Computed values

[r2SCAN+SOC] monoclinic Pd2AsTe (space group P2_1/c, monoclinic), Sb replacing As (Sb_As), substitution level 1/8: DOS near EF (about ±0.4 eV) = 0.448 states/eV per atom